According to hybrid DFT (HSE06), near-interface V_O in a HfO2/SiO2/Si(110) heterostructure (0.6 Å into the amorphous SiO2 from interface 2, the first interface of SiO2 with HfO2, at a site bonded to 2 Hf + 1 Si) (remark: one site in one model) has a net magnetic moment (spin only) in charge state 0 of 0.00 μB and a minimum Si-Hf distance across the vacancy (q = 0) of 2.75 Å.